DFT results

OsO$_2$F in Imma / r2SCAN / V/N 13 Å^3/atom
magnesium nickel platinum oxide (Mg$_4$Ni$_2$PtO$_8$) in C2/m / r2SCAN+U / V/N 10 Å^3/atom